Computed values

Q: What does r2SCAN+rVV10 give for the (100) surface of CaMg2Cu4 (I4/mmm) (9.9 Å film) (remark: doubtful)?
A: The electronic density of states near the Fermi level (within about 0.2 eV) is 0.428 states/eV per atom.

Q: What does rMS-RPBEl give for the (100) surface plane of IrCr (Pmma) (8.3 Å thick film)?
A: The electronic density of states near the Fermi level (within about 0.2 eV) is 0.928 states/eV per atom.

Q: What does HSEsol give for the (10-10) surface of Sc2Pd3Al (P-3m1) (11.7 Å film)?
A: The electronic density of states near the Fermi level (within about 0.2 eV) is 0.476 states/eV per atom.

Q: What does PBEsol give for the (11-20) surface plane of AlInNSb (P3m1) (5.8 Å thick film)?
A: The electronic density of states near the Fermi level (within about 0.2 eV) is 0.114 states/eV per atom.

Task: estimate the HSE06 result for the (110) surface of Sc2FeAg (P4/mmm) (8.8 Å film) (remark: doubtful).
Answer: electronic density of states near the Fermi level (within about 0.2 eV) 0.568 states/eV per atom

Q: What does PBEsol give for the (100) surface plane of IrTi4Zr (C2/m) (12.1 Å thick film)?
A: The electronic density of states near the Fermi level (within about 0.2 eV) is 1.524 states/eV per atom.

Q: What does LDA give for BiSc2Te (R-3m)?
A: The electronic density of states near the Fermi level (within about 0.2 eV) is 0.544 states/eV per atom and the average vF is 4.690 10⁵ m/s.

Task: estimate the HSE03 result for rock salt CeO.
Answer: electronic density of states near the Fermi level (within about 0.2 eV) 0.442 states/eV per atom and average vF 2.752 10⁵ m/s

Task: estimate the PBEsol result for Ti5Mn4Fe (P4/mmm).
Answer: electronic density of states near the Fermi level (within about 0.2 eV) 0.994 states/eV per atom, spin polarization near EF -4.10 %, Voigt–Reuss–Hill shear modulus 72.27 GPa, Young's modulus E in the Hill approximation 189.6 GPa, elastic stiffness constant C11 325.3 GPa and elastic stiffness constant C12 88.95 GPa

Task: estimate the HSE03 result for the (110) surface plane of FeVTi2 (P4/mmm) (4.1 Å thick film).
Answer: electronic density of states near the Fermi level (within about 0.2 eV) 0.946 states/eV per atom

Q: What does PBEsol give for the (0001) surface of Ni3AuBi8 (R-3) (7.5 Å film) (remark: doubtful: the cells may differ in a second way, such as a distortion that only some of them made, so their differences needn't come from the stated change)?
A: The electronic density of states near the Fermi level (within about 0.2 eV) is 0.571 states/eV per atom.

Task: estimate the optPBE-vdW result for the (0001) surface plane of Sn3Ni (P6_3/m) (7.9 Å thick film) (remark: doubtful).
Answer: electronic density of states near the Fermi level (within about 0.2 eV) 0.573 states/eV per atom